Computed values

When a single N-for-O substitution in a low-density model of amorphous InGaZnO$_4$ at 5.24 g/cm³ (O site originally coordinated by Ga (1.91 Å), Zn (1.95 Å) and In (2.17 Å)) is calculated with DD-PBE0 (remark: a learned potential made the glass; not checked against measurements, and a related check on crystals missed; a single hole may be bound too weakly; one site in one model), the effective U parameter (correlation energy) is 0.79 eV.
When interstitial carbon near the 4H-SiC(11$\bar{2}$0)/SiO$_2$ interface (at a depth of 2.2 Å in amorphous SiO$_2$ from interface 1, first shell of 1 O + 1 Si for defect charge +2 and 1 O + 2 Si for -2) is calculated with hybrid DFT (HSE06) (remark: one site in one model; includes a wider rearrangement of the stack; the defect moves or rebonds away from this site; this method missed its lab check), the U_eff (q = +1) is 0.58 eV.